First-principles data

According to DFT (LDA), BaNi₂P₂ (I4/mmm) ((001) biaxial strain, ε∥ = +2%, ε⊥ = 0) has a density of states within about 0.2 eV of the Fermi level of 0.735 states/eV per atom.
At the DFT-PBEsol level, LaNi₂BiSi (I4mm) (in the LaNi₂SnSi lattice) shows a density of states within about 0.2 eV of the Fermi level of 0.521 states/eV per atom.
At the DFT (LDA) level, TaCu (P6̄m2) shows a density of states within about 0.2 eV of the Fermi level of 0.614 states/eV per atom, a mean Fermi velocity of 4.893 10⁵ m/s, a shear modulus (Hill average) of 53.18 GPa, a Young's modulus (Hill average) of 145.9 GPa, an elastic constant C11 of 265.6 GPa and an elastic constant C12 of 205.1 GPa.
At the AM05 level, zirconium nitride (ZrN) (P6₃/mmc) (ε_[112̄0] = -0.75%, uniaxial) shows a density of states within about 0.2 eV of the Fermi level of 0.259 states/eV per atom.
At the DFT (LDA) level, a sheet of VS2 shows a density of states within about 0.2 eV of the Fermi level of 0.624 states/eV per atom, a spin polarisation near the Fermi level of -17.28 % and a largest spin moment on one atom of 0.617 μB.
At the rSCAN level, Ni6InAs (P4/mmm) (+2.4% biaxial strain in the (100) plane, other dimensions held) (remark: doubtful) shows a density of states within about 0.2 eV of the Fermi level of 0.626 states/eV per atom.
According to PBE+D4, Hg₃Sb₂ (Pn3̄m) (in the Cd₃Sb₂ lattice) (remark: doubtful) has a density of states within about 0.2 eV of the Fermi level of 0.438 states/eV per atom.
At the DFT-PBE level, beta′-AgZn (Pm3̄m) shows a density of states within about 0.2 eV of the Fermi level of 0.250 states/eV per atom and a mean Fermi velocity of 14.03 10⁵ m/s.
According to DFT (LDA), Ge₂Si₃C₃Sn₂ (R3m) has a density of states within about 0.2 eV of the Fermi level of 0.153 states/eV per atom.
At the DFT-PBEsol level, Ru₂Nb₃C₂N₃ (Amm2) shows a density of states within about 0.2 eV of the Fermi level of 0.431 states/eV per atom.
According to DFT (r2SCAN), C15 CaAl₂ (Fd3̄m) has a density of states within about 0.2 eV of the Fermi level of 0.404 states/eV per atom.
According to DFT (r2SCAN), TaWSe4 (P-6m2) (+0.5% biaxial strain in the (0001) plane) has a density of states within about 0.2 eV of the Fermi level of 0.395 states/eV per atom.
At the AM05 level, iridium (Ir) shows a density of states within about 0.2 eV of the Fermi level of 0.882 states/eV per atom, a mean Fermi velocity of 8.171 10⁵ m/s, a shear modulus (Hill average) of 247.7 GPa, a Young's modulus (Hill average) of 613.9 GPa, an elastic constant C11 of 655.9 GPa and an elastic constant C12 of 260.8 GPa. Experimentally, it has a shear modulus of 209.6 GPa (polycrystal, 293 K), a Young's modulus of 520 GPa (291 K), a C11 of 600 GPa (fcc, 298 K, adiabatic) and a C12 of 242 GPa (fcc, 298 K).
According to DFT-PBE, Co₇Pd₃ (P3m1) (ε_[11̄00] = +0.5%, uniaxial) has a density of states within about 0.2 eV of the Fermi level of 0.943 states/eV per atom, a spin polarisation near the Fermi level of -67.66 %, a largest spin moment on one atom of 1.901 μB, an energy relative to the unstrained cell of 0.193 meV/atom and a uniaxial stress, positive in tension of 1.091 GPa.
At the PBE+D3(BJ) level, WHfS3Te (P3m1) shows a density of states within about 0.2 eV of the Fermi level of 0.390 states/eV per atom.
At the DFT (LDA) level, CuVSSe (Pmm2) ((001) biaxial strain, ε∥ = +1%, ε⊥ = 0) shows a density of states within about 0.2 eV of the Fermi level of 0.446 states/eV per atom, a mean Fermi velocity of 2.524 10⁵ m/s, a spin polarisation near the Fermi level of 99.55 %, a largest spin moment on one atom of 2.224 μB, an energy relative to the unstrained cell of 2.310 meV/atom and a mean in-plane stress, positive in tension of 1.910 GPa.
According to DFT-PBE, WRu₃ (R3̄m) has a density of states within about 0.2 eV of the Fermi level of 1.492 states/eV per atom and a mean Fermi velocity of 3.147 10⁵ m/s.
At the DFT-PBEsol level, FeCoB₂ (I4̄m2) (ε_[100] = +1%, uniaxial) shows a density of states within about 0.2 eV of the Fermi level of 0.567 states/eV per atom, a spin polarisation near the Fermi level of -44.05 %, a largest spin moment on one atom of 1.497 μB, an energy relative to the unstrained cell of 0.774 meV/atom and a uniaxial stress, positive in tension of 3.154 GPa.
According to r2SCAN+rVV10, iridium ditelluride (IrTe₂) (P3̄m1) has a density of states within about 0.2 eV of the Fermi level of 0.555 states/eV per atom and a mean Fermi velocity of 5.881 10⁵ m/s.
At the DFT-PBE level, Cu5S3Se2 (R3m) shows a density of states within about 0.2 eV of the Fermi level of 0.856 states/eV per atom.
According to DFT-PBE, IrCoAl₂ (Fm3̄m) has a density of states within about 0.2 eV of the Fermi level of 0.389 states/eV per atom and a mean Fermi velocity of 3.580 10⁵ m/s.
At the optB86b-vdW level, Ni₃Sn₂Bi₂ (Cm) (ε_[100] = -1%, uniaxial) shows a density of states within about 0.2 eV of the Fermi level of 0.507 states/eV per atom.
At the DFT-PBEsol level, ruthenium aluminide (RuAl) (R3̄m) shows a density of states within about 0.2 eV of the Fermi level of 0.727 states/eV per atom, a mean Fermi velocity of 4.298 10⁵ m/s and an energy relative to the P213 structure of 115.7 meV/atom.
At the DFT-PBE level, MoGeSi (I4mm) shows a density of states within about 0.2 eV of the Fermi level of 0.138 states/eV per atom.
According to rSCAN, ordered Zr₁.₅Ti₁.₅Hg (R32) has a density of states within about 0.2 eV of the Fermi level of 0.676 states/eV per atom.
At the DFT (LDA) level, a free-standing 2D crystal of molybdenum diselenide (MoSe₂) (remark: doubtful) shows a density of states within about 0.2 eV of the Fermi level of 0.479 states/eV per atom.
At the DFT-PBE level, ordered Hf₀.₅Ti₀.₅B (Pmc2₁) shows a density of states within about 0.2 eV of the Fermi level of 0.494 states/eV per atom.
According to DFT (r2SCAN), MoVS4 (P-6m2) (+1% biaxial strain in the (0001) plane) has a density of states within about 0.2 eV of the Fermi level of 0.135 states/eV per atom, a spin polarisation near the Fermi level of -55.85 % and a largest spin moment on one atom of 0.992 μB.
According to DFT-PBE, dhcp Fe (P63/mmc) (remark: doubtful) has a density of states within about 0.2 eV of the Fermi level of 1.648 states/eV per atom and a mean Fermi velocity of 2.652 10⁵ m/s.
At the rev-vdW-DF2 level, SnZrReSe6 (P3m1) shows a density of states within about 0.2 eV of the Fermi level of 0.367 states/eV per atom, a spin polarisation near the Fermi level of 41.50 % and a largest spin moment on one atom of 0.824 μB.
According to DFT-PBEsol, EuSrTi₂O₆ (I4̄2m) ((100) biaxial strain, ε∥ = +2%, ε⊥ = 0) (remark: doubtful) has a density of states within about 0.2 eV of the Fermi level of 0.616 states/eV per atom and a spin polarisation near the Fermi level of 68.71 %.
According to DFT-PBE, gold diantimonide (AuSb₂) (Fm3̄m) (remark: doubtful) has a density of states within about 0.2 eV of the Fermi level of 0.328 states/eV per atom.